compound; system; method; remark; binding energy (positive if bound) relative to interstitial H 5.5 Å into the amorphous InGa3Zn2O8, Fermi level at the CBM of amorphous InGa3Zn2O8 [eV]
N_O-H complex near the a-Al2O3/a-InGa3Zn2O8 interface; d_int = 6.3 Å (in a-InGa3Zn2O8, from interface #1); DFT-HSE06; "one site in one model; not checked against measurements"; 0.72